Relaxed structures from a DFT study of the reaction Pt(CH3)3(Cp)* → Pt(CH3)3* + (Cp)* on Si-terminated PtSi(011) (axes b < a < c) precovered with 5.7 Cl per nm²

They can include metastable forms and reference structures, such as a clean host or a free molecule. Learned potentials proposed many of the starting structures, and made any amorphous part.

A slab (Cl9Pt48Si48), relaxed in rev-vdW-DF2 with the first 48 atoms held:
105
Lattice="13.2958 0 0 -5.9615 11.8844 0 0 0 27.5" pbc="T T F"
Si 6.135 1.099 6
Si 12.101 1.52 6
Si 1.321 4.07 6
Si 7.286 4.491 6
Si -3.494 7.041 6
Si 2.472 7.462 6
Si 4.988 10.012 6
Si -2.342 10.433 6
Pt 3.877 0.831 6.859
Pt 8.06 2.352 6.859
Pt -0.938 3.802 6.859
Pt 3.245 5.323 6.859
Pt 7.544 6.773 6.859
Pt -1.569 8.294 6.859
Pt 2.729 9.744 6.859
Pt 6.912 11.265 6.859
Pt 10.164 0.376 7.21
Pt 1.167 1.826 7.21
Pt 5.35 3.347 7.21
Pt 9.648 4.797 7.21
Pt 0.535 6.318 7.21
Pt 4.834 7.768 7.21
Pt -4.279 9.289 7.21
Pt 0.019 10.739 7.21
Si 7.906 0.108 8.069
Si 10.422 2.658 8.069
Si 3.091 3.079 8.069
Si 5.607 5.629 8.069
Si -1.723 6.051 8.069
Si 0.793 8.601 8.069
Si 6.758 9.022 8.069
Si -4.021 11.572 8.069
Si 4.608 0.151 9.099
Si 7.124 2.701 9.099
Si -0.206 3.122 9.099
Si 2.31 5.672 9.099
Si 8.275 6.093 9.099
Si -2.505 8.643 9.099
Si 3.461 9.065 9.099
Si 5.977 11.615 9.099
Pt 0.567 0.984 9.958
Pt 4.866 2.433 9.958
Pt 9.049 3.955 9.958
Pt 0.051 5.405 9.958
Pt 4.234 6.926 9.958
Pt 8.533 8.376 9.958
Pt -0.58 9.897 9.958
Pt 3.719 11.347 9.958
Pt -2.674 6.409 10.249
Pt 6.954 0.47 10.251
Pt 11.183 1.979 10.339
Pt 2.127 3.433 10.26
Pt 6.364 4.928 10.282
Pt 1.554 7.922 10.332
Pt 5.79 9.379 10.259
Pt -3.269 10.872 10.266
Si 2.834 1.294 11.095
Si 8.93 1.643 11.104
Si -1.933 4.279 11.137
Si 4.113 4.626 11.071
Si 6.521 7.242 11.08
Si -0.7 7.583 11.099
Si 1.734 10.224 11.139
Si 7.78 10.57 11.104
Si 0.725 4.608 12.225
Si 4.403 10.552 12.23
Si -0.444 1.233 12.297
Si 5.52 1.623 12.265
Si 7.963 4.173 12.28
Si 3.205 7.182 12.296
Si 9.186 7.557 12.257
Si -1.647 10.115 12.273
Pt 9.947 5.301 12.871
Pt 0.326 11.254 12.886
Pt -3.96 9.871 13.028
Pt 10.52 0.943 13.145
Pt 1.529 2.42 13.085
Pt 5.65 3.934 13.064
Pt 0.883 6.886 13.146
Pt 5.197 8.35 13.051
Pt 3.534 0.417 13.177
Pt 7.853 1.935 13.16
Pt 3.015 4.891 13.161
Pt 7.209 6.372 13.179
Pt -1.779 7.875 13.152
Pt 6.682 10.836 13.205
Pt -1.183 3.455 13.277
Pt 2.481 9.402 13.28
Si 3.783 2.712 14.101
Si 9.829 3.153 14.099
Si 4.954 6.117 14.117
Si 7.454 8.666 14.1
Si 0.196 9.091 14.099
Si 1.268 0.175 14.161
Si -0.474 5.437 14.518
Si 3.178 11.393 14.512
Cl 7.574 0.589 15.546
Cl -2.049 6.517 15.535
Cl 4.101 2.452 16.128
Cl 9.409 3.484 16.098
Cl 4.531 6.328 16.125
Cl 7.817 8.442 16.124
Cl -0.226 9.422 16.097
Cl 0.616 4.781 16.164
Cl 4.246 10.696 16.157
